Calculated properties

Within r2SCAN, Mg2Bi [I4/mmm] is found to have a calculated band gap of 0.00 eV.
As₂HgNiO₇ [C2/c] was studied in r2SCAN, where its calculated gap between filled and empty bands at the mesh's k-points, which can be wider than the band gap (0 if under 0.1 eV) equals 1.64 eV.
Within PBEsol, TaVSe5 [I4mm] (at 2 GPa) is found to have a lattice constant a of 6.570 Å, a lattice constant c of 11.24 Å, a density of 4.290 g/cm³, a mean distance to the nearest neighbour of 2.304 Å, a shortest distance from Ta to its first shell of neighbours of 2.331 Å and a longest distance from Ta to its first shell of neighbours of 2.434 Å.
MgMnO2 [R-3m] was studied in PBEsol (remark: not the ground state; without LO-TO splitting), where its highest zone-center phonon frequency equals 515 cm⁻¹.
Within PBE, aluminum antimonide [P4/mmm] is found to have a density of states within about 0.2 eV of the Fermi level of 0.530 states/eV per atom and a mean Fermi velocity of 12.97 10⁵ m/s.
Li2NbBiO6 [R-3] was studied in SCAN, where its mean electron effective mass equals 0.66 electron masses.
Within PBE+D3(BJ), ordered W₀.₅Mo₀.₅Se₂ [P3̄m1] (biaxially strained by +0.5% in the (0001) plane) is found to have a mean electron effective mass of 0.54 electron masses.
Within PBEsol, SeTe₂Zn₃ [P3m1] is found to have a formation energy of -0.47 eV per atom.